{"formula": "(In, W) co-doped anatase TiO2 (2 In_Ti + 1 W_Ti in 16 f.u.)", "case": "energetically preferred among sampled configurations, mechanically free, C2 structure, axes a ≤ b of the anatase parent cell", "xc": "LDA", "remark": "not checked against measurements", "lattice constant a [Å]": 3.771, "unit cell parameter b [Å]": 3.771, "length of lattice vector c [Å]": 9.731, "volume per formula unit [Å3]": 34.60, "maximum deviation from 90° of the angles between lattice vectors [°]": 0.1}
{"formula": "amorphous In-Ga-Zn oxide (In:Ga:Zn = 1:3:2)", "case": "O atom (bonded to 1 Ga and 3 Zn; 3.06 Å from the defect) at an O vacancy holding one H (charge -1; as H on metal; the missing O was bonded to 2 Ga and 1 Zn; nearest metals Ga at 1.5 Å, Ga at 1.6 Å, Zn at 2.0 Å, Ga at 3.5 Å and Zn at 3.5 Å)", "xc": "r²SCAN", "remark": "such values missed their lab check; a learned potential made the glass; metals trap two of the electrons, and in HSE06 such forms are almost never as stable as charge +1; the sign means little, as η is near 1", "¹⁷O quadrupole coupling constant (C_Q) [MHz]": 2.84, "EFG asymmetry parameter η": 0.96}